atomic O adsorbed on Si-terminated NiSi2(111) precovered with 7.8 CO per nm², 1.15 nm² cell / rev-vdW-DF2 (remark: the surface itself rearranges; an adsorbed state may be short-lived; the layer has a lower arrangement that the search missed; the layer is metastable) / shortest O-Si distance (adsorbate O, surface Si) 1.71 angstrom
O* on Ni/Si-terminated NiSi(111) with 8.6 CO* per nm², 1.16 nm² cell / rev-vdW-DF2 (remark: the surface itself rearranges; the layer rearranges into a higher form than its reference, and a lower one may exist) / shortest O-Si distance (adsorbate O, surface Si) 1.68 angstrom